monoclinic Mg3ZnAl (space group No. 12) was studied in DFT (r2SCAN), where its real dielectric function ε_1(633 nm) equals -30 and its absorptive part ε_2 of the complex permittivity for 633 nm light equals 34. Within DFT (r2SCAN), HfCu12 (space group I4/mmm) is found to have a real dielectric function ε_1(633 nm) of -9.9 and an absorptive part ε_2 of the complex permittivity for 633 nm light of 15. tetragonal USiSe (space group No. 139) was studied in DFT (r2SCAN), where its real dielectric function ε_1(633 nm) equals 5.9 and its absorptive part ε_2 of the complex permittivity for 633 nm light equals 13. Within r²SCAN+rVV10, triclinic AgTe2Se4 (space group No. 2) is found to have a real dielectric function ε_1(633 nm) of 14 and an absorptive part ε_2 of the complex permittivity for 633 nm light of 29. monoclinic AgS2 (space group No. 13) was studied in DFT (r2SCAN), where its real dielectric function ε_1(633 nm) equals -1.7 and its absorptive part ε_2 of the complex permittivity for 633 nm light equals 3.3. Within DFT (r2SCAN), tetragonal Sc2Cu2Al (space group No. 127) is found to have a real dielectric function ε_1(633 nm) of -2.4 and an absorptive part ε_2 of the complex permittivity for 633 nm light of 16. Within DFT (r2SCAN), rhombohedral LaNi2Cu (space group No. 160) is found to have a real dielectric function ε_1(633 nm) of 1.6 and an absorptive part ε_2 of the complex permittivity for 633 nm light of 19. tetragonal La2MgZn (space group No. 123) was studied in DFT (r2SCAN), where its real dielectric function ε_1(633 nm) equals -6.6 and its absorptive part ε_2 of the complex permittivity for 633 nm light equals 21. rhombohedral CaPd2Zn (space group No. 166) was studied in DFT (r2SCAN), where its real dielectric function ε_1(633 nm) equals -2.4 and its absorptive part ε_2 of the complex permittivity for 633 nm light equals 7.3. Within r²SCAN+rVV10, tetragonal La4YS4 (space group No. 87) is found to have a real dielectric function ε_1(633 nm) of -3.6 and an absorptive part ε_2 of the complex permittivity for 633 nm light of 4.4. orthorhombic NbW2Mo3 (space group No. 65) was studied in DFT (r2SCAN), where its real dielectric function ε_1(633 nm) equals -0.50 and its absorptive part ε_2 of the complex permittivity for 633 nm light equals 29. tetragonal Sc5Mg2Rh2Cu (space group No. 127) was studied in DFT (r2SCAN), where its real dielectric function ε_1(633 nm) equals -4.6 and its absorptive part ε_2 of the complex permittivity for 633 nm light equals 15.